GaSr2(100) slab (space group C2/m); r2SCAN+rVV10; surface energy: 0.41 J/m2
dimorphite (As4S3), (011) surface; r2SCAN+rVV10 (remark: perhaps lowered by a distortion); surface energy: 0.16 J/m2
AgLuS2(211) slab (space group I41/amd); r2SCAN+rVV10; surface energy: 0.80 J/m2
La2IrO6 (space group P212121), (120) surface; r2SCAN; surface energy: 0.89 J/m2
Al2MgSiN4(103) slab (space group I-42m); r2SCAN+rVV10; surface energy: 3.10 J/m2
Sn4In8Cd3RuAs16(001) slab (space group I-4m2); r2SCAN+rVV10; surface energy: 0.87 J/m2
Pd4Mo(0001) slab (space group R-3m); r2SCAN+rVV10; surface energy: 1.72 J/m2
CrSr2O4(100) slab (space group I4/mmm); r2SCAN+U; surface energy: 0.67 J/m2
VRuTe3(100) slab (space group P21/m); r2SCAN+rVV10; surface energy: 0.21 J/m2
hexagonal TbO3H3(11-20) slab; r2SCAN; surface energy: 0.45 J/m2
CdHfO3 (space group Pnma), (010) surface; r2SCAN; surface energy: 1.27 J/m2
LiScSi2O6 (space group C2/c), (110) surface; r2SCAN; surface energy: 0.93 J/m2